First-principles data

Compound  Symmetry  Case  Method  Remark  Result
amorphous In-Ga-Zn oxide (In:Ga:Zn = 4:2:3)  -  O atom (of a hydroxyl; neighbours Zn at 1.94 Å (which has 5 O), In at 2.11 Å (5 O); H at 1.017 Å; 1.02 Å from the defect) at interstitial H (charge +1; as a hydroxyl; nearest metals Zn at 2.3 Å, In at 2.4 Å, Ga at 2.5 Å, Zn at 2.7 Å and In at 3.0 Å)  LAK ΔSCF on r2SCAN geometries  a learned potential made the glass; includes a lasting rearrangement of the glass; without the cell's charged background, about 0.2 eV higher per unit of positive charge  core-level O 1s binding-energy shift (relative to its element's mean in the defect-free film) 0.76 eV
formation of the PbS⁺/S⁻ ion pair in electron collisions with free PbS2 molecules  -  -  CCSD(T)//ωB97X-D3(BJ)  not checked against measurements  thermochemical threshold energy at 0 K 8.54 eV
gaseous Nb(NtBu)Cl3⁺  -  doublet, cation of: (tert-butylimido)trichloroniobium  ωB97X-D3(BJ)  -  largest Cl-Nb-N angle 107 degrees
amorphous In-Ga-Zn-O (In:Ga:Zn = 1:1:2)  -  Zn atom (neighbours O at 1.96, 1.98, 2.03 and 2.43 Å; H at 1.68 Å; nearest metal Ga at 2.72 Å; 1.68 Å from the defect) at interstitial H (charge -1; as H on metal; nearest metals Zn at 1.7 Å, Ga at 1.7 Å, Zn at 2.9 Å, Zn at 3.0 Å and In at 3.3 Å)  DFT (r2SCAN)  such values missed their lab check; a learned potential made the glass; usually not the lowest form at this charge; includes a lasting rearrangement of the glass  quadrupole coupling C_Q of ⁶⁷Zn 24.1 MHz; field-gradient asymmetry η 0.27
ZnInGaO4  R3m, rhombohedral  Au incorporated on the Ga sublattice (Au_Ga), direction-averaged, ordered cell, neutral charge state  HSE06 (partly with r2SCAN force constants) + T-matrix and Boltzmann transport  the same calculation in r2SCAN missed its lab check; the real, disordered material conducts heat much less well  threshold defect concentration (lowering the lattice thermal conductivity at 300 K by 10%) 1.6e+19 cm⁻³; threshold defect concentration (lowering the lattice thermal conductivity at 300 K by 50%) 3.7e+20 cm⁻³
free pair of neutral cobalt and silver atoms  -  lowest electronic state found, head-on collision, vs. center-of-mass energy  scalar-relativistic CCSD(T)  not checked against measurements  distance of closest approach (at 1 eV) 1.906 Å; distance of closest approach (at 3 eV) 1.783 Å; distance of closest approach (at 10 eV) 1.577 Å; distance of closest approach (at 300 eV) 0.824 Å; distance of closest approach (at 1000 eV) 0.607 Å; distance of closest approach (at 3000 eV) 0.4344 Å
Si  Fd-3m, cubic  Ga substituting for Si at the 30° Shockley partial, Burgers vector 1/6⟨112⟩, line along ⟨110⟩, glide plane (111), core structure: glide set, with its core atoms paired along the line, one defect per 15.4 Å of line  DFT (r2SCAN)  -  distance from Ga to its nearest atom (at the core, charge -1) 2.36 Å; Löwdin charge of Ga (at the core, charge -1) -0.24 e; distance of its best site from the core's centre (charge -1) 3.3 Å; excess Voronoi volume of its best site in the clean core (charge -1) 5.3 %
alpha-cristobalite SiO2 (101) surface, single silanol coverage 4.9 /nm²  -  reaction O-Zr(NMe2)3* + NH3 → O-Zr(NH2)(NMe2)2* + HNMe2 (co-reactant's ligand exchange; following O-H* + Zr(NMe2)4 → O-Zr(NMe2)3* + HNMe2; the grafted Zr is bonded to one O and one OH of the surface), slab model with a 1.63 nm² lateral cell  transition-state theory on RPBE//r2SCAN+rVV10  r2SCAN+rVV10 missed its lab check on barriers; a barrierless path may exist; a lower path may exist  log10 of the rate of crossing the barrier in s⁻¹ (from the gas at 1 Torr, per free site, 100 °C) -14.8; log10 of the rate of crossing the barrier in s⁻¹ (from the gas at 1 Torr, per free site, 200 °C) -11.4; log10 of the rate of crossing the barrier in s⁻¹ (from the gas at 1 Torr, per free site, 300 °C) -9.1; log10 of the rate of crossing the barrier in s⁻¹ (from the gas at 1 Torr, per free site, 400 °C) -7.5
gaseous Ni(CO)3(OH2)  -  name: aquatricarbonylnickel  ωB97M-V//ωB97X-D3(BJ)  -  C 2p share of the extra electron's orbital in the fragmented anion 61 %; O 2p share of the extra electron's orbital in the fragmented anion 25 %; share of the extra electron's orbital in the fragmented anion that lies outside the free atoms' occupied shells 10 %; root-mean-square radius of the extra electron's orbital in the fragmented anion 2.3 Å
gaseous GeMe3(OSiH3)⁺  -  doublet, cation of: trimethyl(siloxy)germane  ωB97X-D3(BJ)  -  largest C-Ge-O angle 116 degrees
bare AlN(10-10)  -  reaction Be (adatom) + Al (top layer) → Be (top layer) + Al (adatom) (incorporation of an adatom), slab model with a 1.23 nm² lateral cell  r2SCAN+rVV10  -  Bader charge of the Be atom (as an adatom) 0.35 e; Bader charge of the Be atom (in the top layer) 1.73 e
C40 MoSi2  -  S incorporated on the Si sublattice (S_Si)  r2SCAN with HSE06 band edges  an unsure finite-size correction; a charge may not be stable; this method missed its lab check on levels  zero phonon line (electron capture at charge +1) 0.30 eV